Simulation summary

| crystal | symmetry | system | theory | calculated band gap [eV] | experiment |
|---|---|---|---|---|---|
| HfZrS4 | P2/m | -1% (100) biaxial strain | GW (G0W0 from PBE) | 1.5 | - |
| HgZnSe2 | P3m1 | -0.8% (0001) biaxial strain | PBE+D3(BJ) | 0.0 | - |
| rhombohedral SbI3 | - | - | PBE+D3(BJ) | 2.0 | band gap 2.3 eV |
| Pb3C2Ge | P63mc | - | DFT (PBE) | 0.0 | - |
| RbYOSe | Pmm2 | keeping the RbLaOSe lattice | HSEsol | 1.5 | - |
| TiCu | P4/nmm | -1.5% (001) biaxial strain | DFT (r2SCAN) | 0.0 | - |
| In3GaSb4 | R3m | - | revTPSS | 0.0 | - |
| In4AsSb3 | P-4m2 | - | revPBE | 0.0 | - |